Relaxed structures from a DFT study of the aqueous equilibrium [Mn(C2H3O2)(H2O)4]⁺ + H2O ⇌ [Mn(C2H3O2)(OH)(H2O)4] + H⁺; ligand, in any protonation state: acetate

They can include metastable forms and fragments. Learned potentials proposed many of the starting structures.

A dissolved species (2 C, 10 H, 1 Mn and 6 O atoms, sextet), relaxed in B3LYP-D4 in a continuum of water:
19
pbc="F F F"
Mn 0.052 0.786 0.628
O 1.642 -0.357 -0.54
C 0.779 -1.159 -1.017
C 1.202 -2.236 -1.985
O -0.445 -1.036 -0.702
H 1.051 -1.854 -3.009
H 2.264 -2.486 -1.864
H 0.579 -3.133 -1.866
O -0.259 2.06 -1.251
O 0.812 2.247 1.773
O -2.165 0.968 1.044
O 0.269 -0.726 2.326
H -2.393 1.285 1.933
H -0.88 2.798 -1.148
H 0.024 -0.404 3.209
H 0.964 3.095 1.335
H -2.674 0.149 0.93
H -0.594 1.555 -2.01
H -0.229 -1.552 2.212

A dissolved species (2 C, 12 H, 1 Mn and 7 O atoms, sextet), relaxed in B3LYP-D4 in a continuum of water:
22
pbc="F F F"
Mn -0.56 -0.291 0.689
O -0.05 1.37 -0.566
C 0.708 1.322 -1.591
C 0.871 2.592 -2.397
O 1.291 0.266 -1.969
H 0.849 3.476 -1.744
H 1.795 2.573 -2.988
H 0.017 2.666 -3.091
O 0.148 0.724 2.574
O -2.501 -0.299 1.326
O -0.842 -1.459 -1.275
O 1.618 -0.944 0.491
O -0.946 -2.392 1.878
H 1.754 -0.663 -0.445
H 0.96 0.366 2.967
H -1.803 -1.896 1.915
H -0.079 -1.114 -1.785
H -3.179 -0.338 0.638
H -0.611 -2.398 2.788
H 1.761 -1.903 0.5
H -0.495 0.759 3.301
H -0.705 -2.417 -1.215

A dissolved species (2 C, 8 H, 1 Mn and 5 O atoms, sextet), relaxed in B3LYP-D4 in a continuum of water:
16
pbc="F F F"
Mn 0.565 -0.917 -0.062
O -0.513 1.104 -0.237
C -0.94 0.968 0.949
C -1.839 2.003 1.57
O -0.622 -0.074 1.613
H -1.596 2.133 2.634
H -2.878 1.639 1.508
H -1.771 2.961 1.04
O 1.233 -2.638 0.652
O -0.482 -1.514 -1.901
O 2.404 0.137 -0.642
H 1.76 -3.183 0.052
H 2.327 0.898 -1.24
H -0.638 -0.835 -2.578
H -0.157 -2.293 -2.379
H 3.147 -0.39 -0.979

A dissolved species (2 C, 6 H, 1 Mn and 4 O atoms, sextet), relaxed in B3LYP-D4 in a continuum of water:
13
pbc="F F F"
Mn 0.512 -0.652 -1.179
O 0.665 1.028 0.226
C -0.588 0.972 0.449
C -1.231 1.899 1.441
O -1.282 0.094 -0.16
H -1.229 1.398 2.423
H -2.275 2.101 1.165
H -0.663 2.834 1.53
O 1.016 -2.382 -0.019
O 0.913 -0.628 -3.07
H 1.306 -1.426 -3.452
H 1.098 -2.292 0.945
H 1.756 -2.946 -0.299

A dissolved species (2 C, 10 H, 1 Mn and 6 O atoms, sextet), relaxed in B3LYP-D4 in a continuum of water:
19
pbc="F F F"
Mn -0.022 -0.124 1.245
O -0.496 0.104 -0.793
C -0.053 -0.474 -1.845
C -0.659 -0.038 -3.161
O 0.837 -1.364 -1.83
H -0.192 -0.55 -4.011
H -0.547 1.051 -3.274
H -1.74 -0.255 -3.149
O 1.748 1.053 1.857
O -0.971 -1.199 2.626
O 1.47 -1.717 0.696
O -1.12 1.847 1.553
H 1.715 2.013 1.72
H 2.608 0.767 1.508
H -1.732 -0.775 3.046
H 1.223 -2.603 1.006
H 1.316 -1.717 -0.297
H -1.726 1.864 2.311
H -1.658 2.116 0.791

A dissolved species with 12 outer waters (2 C, 34 H, 1 Mn and 18 O atoms, sextet), relaxed in B3LYP-D4 in a continuum of water:
55
pbc="F F F"
Mn 0.671 -0.163 -0.504
O 2.272 -1.537 -1.575
C 1.357 -2.199 -2.128
C 1.652 -3.33 -3.074
O 0.13 -1.911 -1.877
H 1.132 -3.153 -4.028
H 2.729 -3.441 -3.248
H 1.247 -4.263 -2.651
O 0.511 1.154 -2.266
O 1.879 1.122 0.546
O -1.414 0.379 0.115
O 0.581 -1.651 1.243
H -1.529 0.141 1.062
H 0.501 2.112 -2.015
H 0.059 -1.2 1.95
H 2.195 1.87 0.019
H -2.169 -0.041 -0.381
H -0.26 1.022 -2.872
H 0.009 -2.4 0.941
O 3.726 0.326 2.283
H 3.063 0.628 1.591
H 3.57 -0.641 2.351
O 2.761 1.791 4.363
H 2.55 1.206 5.106
H 3.155 1.196 3.669
O -1.59 0.761 -3.976
H -1.842 -0.184 -3.847
H -2.365 1.267 -3.691
O -0.985 -0.058 2.792
H -0.432 0.771 2.865
H -1.445 -0.171 3.636
O -1.015 -3.538 0.033
H -0.74 -3.06 -0.781
H -1.949 -3.305 0.153
O 3.033 -2.404 2.229
H 2.896 -2.827 3.089
H 2.126 -2.201 1.895
O -3.545 4.354 1.429
H -4.015 3.746 2.02
H -2.711 3.88 1.198
O -2.078 -1.866 -3.335
H -2.281 -2.634 -3.888
H -1.211 -2.048 -2.885
O -1.191 3.092 0.711
H -1.379 2.173 0.41
H -0.604 2.957 1.486
O -3.448 -0.74 -1.251
H -3.925 -1.402 -0.727
H -3.056 -1.24 -2.007
O 0.49 3.731 -1.365
H -0.134 3.601 -0.607
H 0.061 4.382 -1.94
O 0.591 2.09 2.605
H 1.104 1.735 1.806
H 1.259 2.12 3.325

A dissolved species with 12 outer waters (2 C, 36 H, 1 Mn and 19 O atoms, sextet), relaxed in B3LYP-D4 in a continuum of water:
58
pbc="F F F"
Mn -0.623 -0.11 -0.048
O -0.474 1.605 -1.427
C 0.48 2.048 -2.139
C 0.289 3.369 -2.848
O 1.594 1.453 -2.251
H 0.701 4.161 -2.201
H 0.84 3.387 -3.797
H -0.774 3.583 -3.016
O -0.483 1.274 1.775
O -2.736 -0.211 0.056
O -0.588 -1.507 -1.775
O 1.584 0.067 0.11
O -0.511 -1.875 1.407
H 1.908 0.415 -0.746
H 0.049 2.086 1.561
H -1.415 -2.25 1.51
H 0.24 -1.507 -2.314
H -3.154 -0.032 -0.799
H -0.178 -1.572 2.282
H 2.18 -0.64 0.449
H -1.396 1.582 1.969
H -0.811 -2.448 -1.574
O 2.875 -1.884 1.489
H 3.827 -2.066 1.475
H 2.432 -2.712 1.186
O 0.963 -0.613 3.338
H 0.585 0.165 2.874
H 1.722 -0.899 2.793
O -2.472 3.338 -0.633
H -1.794 2.705 -0.973
H -2.822 2.903 0.176
O -0.753 5.274 0.163
H -1.448 4.619 -0.117
H -1.171 5.805 0.858
O 1.68 -1.124 -3.252
H 1.718 -0.198 -2.921
H 2.467 -1.553 -2.884
O 1.144 -3.888 0.638
H 1.111 -4.605 1.311
H 0.519 -3.193 0.96
O -3.007 -2.683 0.785
H -3.034 -1.712 0.477
H -3.83 -2.858 1.262
O -1.302 -4.049 -0.981
H -1.951 -3.702 -0.328
H -0.487 -4.21 -0.464
O 1.123 -5.975 2.479
H 1.294 -5.685 3.389
H 0.259 -6.416 2.525
O 1.019 3.434 1.132
H 0.416 4.157 0.821
H 1.487 3.804 1.894
O -3.173 1.808 1.603
H -3.121 0.971 1.021
H -3.97 1.73 2.147
O 3.652 2.416 -3.767
H 2.9 2.088 -3.214
H 4.422 1.924 -3.446

A dissolved species with 12 outer waters (2 C, 34 H, 1 Mn and 18 O atoms, sextet), relaxed in B3LYP-D4 in a continuum of water:
55
pbc="F F F"
Mn 0.368 -0.881 -0.135
O 0.297 -0.366 -2.194
C 0.988 -0.752 -3.206
C 0.668 -0.091 -4.528
O 1.883 -1.627 -3.137
H 1.328 -0.45 -5.327
H 0.764 1.001 -4.425
H -0.38 -0.301 -4.792
O 1.673 0.065 1.317
O -0.757 -2.319 0.801
O 1.985 -2.383 -0.617
O -1.227 0.652 0.23
H 1.308 0.883 1.701
H 2.611 0.275 1.045
H -1.704 -2.106 0.813
H 1.56 -3.266 -0.474
H 2.028 -2.232 -1.607
H -2.029 0.134 0.521
H -1.491 1.058 -0.633
O -1.752 1.433 -2.32
H -1.016 0.789 -2.46
H -1.326 2.325 -2.351
O -3.416 -0.777 0.803
H -3.688 -0.391 1.67
H -3.912 -0.308 0.095
O -3.741 0.188 3.354
H -2.779 0.305 3.571
H -4.131 1.07 3.457
O -1.072 0.43 3.921
H -0.61 -0.417 3.701
H -0.664 1.087 3.322
O 4.588 -2.175 0.2
H 3.645 -2.335 -0.057
H 4.704 -2.648 1.038
O -0.017 2.297 1.929
H -0.485 3.095 2.216
H -0.627 1.809 1.315
O 1.453 3.126 -0.347
H 2.091 3.819 -0.122
H 1.012 2.897 0.502
O 0.378 -4.514 -0.031
H -0.178 -3.757 0.34
H 0.636 -5.047 0.735
O -4.29 0.55 -1.492
H -4.878 1.316 -1.412
H -3.435 0.917 -1.811
O 0.317 -1.851 3.193
H 1.091 -1.353 2.879
H -0.148 -2.091 2.334
O -0.391 3.814 -2.256
H 0.273 3.627 -1.546
H -0.91 4.563 -1.925
O 4.19 0.498 0.529
H 4.754 0.868 1.225
H 4.463 -0.452 0.446
